freestanding (101)-oriented tetragonal ZrO₂ (P42/nmc) thin film with a thickness of 5 cation layers, indices based on a 3.6 × 3.6 × 5.2 Å unit cell, F substituted for 1 O per 45 Å² on each face, 2 F per O removed / one-shot HSE06 on r2SCAN+rVV10 orbitals and geometries (remark: not checked against measurements) / surface formation energy (mean of both faces, relative to the crystal and free HF and H2O at 0 K): 0.3 J/m^2 / ΔE vs. bulk m-phase (P21/c) and free HF and H₂O at 0 K: 182.6 meV per cation / ΔE_bulk of the parent phase relative to the m-phase (P21/c): 96.6 meV per cation / surface reaction energy for HF on the bare film, per O swapped for 2 F with H₂O eliminated (negative if downhill): -2.432 eV / ionization energy shift with respect to the bare film (referenced to the bulk band edge, average of both faces): 0.78 eV
freestanding (100)-oriented antipolar Pbca HfO₂ thin film with a thickness of 6 cation layers, orientation given for a 10.0 × 5.2 × 5.0 Å bulk cell, each surface with 1 NH in place of 1 O per 26 Å² / LDA on r2SCAN+rVV10 geometries (remark: not checked against measurements) / surface formation energy (mean of both faces, relative to the crystal and free NH3 and H2O at 0 K): 3.0 J/m^2 / ΔE vs. bulk m-phase (P21/c) and free NH₃ and H₂O at 0 K: 840.9 meV per cation / ΔE_bulk of the parent phase relative to the m-phase (P21/c): 28.9 meV per cation / reaction energy relative to the bare film per O replaced by NH, with NH₃ consumed and H₂O released (negative if favorable): 1.314 eV
freestanding (112)-oriented tetragonal Hf₀.₅Zr₀.₅O₂ (P42/nmc) thin film with a thickness of 16 cation layers, indices in the a, b, c = 3.6, 3.6, 5.2 Å setting, Hf/Zr alternating plane by plane, adsorbate-free / LDA on r2SCAN+rVV10 geometries (remark: not checked against measurements; it may have no barrier to the lower form; only metastable) / surface formation energy (mean of both faces): 1.9 J/m^2 / ΔE_tot w.r.t. the bulk P21/c phase: 349.8 meV per cation / abs. face-to-face vacuum-level offset: 0.01 eV
Mo (#229), crystal surface cut parallel to the (4 3 1̄) plane, off-cut from (110), not reconstructed / RPBE on rescaled PBEsol geometries (remark: not checked against measurements) / surface formation energy: 2.8 J/m^2